Simulation summary

## Si4 Ta3 Ti1 V4 [I4mm]
r²SCAN results
remark: doubtful
mixing energy relative to TaVSi and TiVSi in the P4/nmm structure: -14.30 meV atom⁻¹